First-principles data

According to DFT-PBE, rhombohedral AgAl(11-20) (R-3m, No. 166) (slab thickness = 5.8 Å) (remark: doubtful: it includes the strain energy of another functional's geometry) has a surface energy per unit area of 0.8 J/m². At the PET-MAD-S 1.6 (machine-learned potential) level, chalcopyrite AgGaS2(110) (slab thickness = 6.1 Å) shows a surface energy per unit area of 0.5 J/m². At the PET-OMAD-S (machine-learned potential) level, the (010) surface of Cd3S2Se (Imm2) (6.3 Å film) shows a surface energy per unit area of 0.4 J/m². Measurements on O2Ti (rutile, P42/mnm) find a mean surface energy of 2.2 J/m² (anhydrous surface). According to RPBE, rutile O2Ti(110) (P42/mnm, No. 136) (slab thickness = 6.6 Å) has a surface energy per unit area of 0.2 J/m².